Calculated properties

Formula; Space group; Case; Theory; HSE06-calculated depth ΔE of the deepest defect level from the closer of Ec and Ev [eV]; Interstitial H donor level below the CBM (HSE06) [eV]; HSE06 ΔE_form(H_i, q = +1) at the top of the valence band with the chemical potential taken from H2 gas [eV]
orthorhombic V2O5; Pnma; H interstitial defect; the study of a defect in HSE06 (with r2SCAN+rVV10's lattice and size correction); 1.13; 1.13; -3.05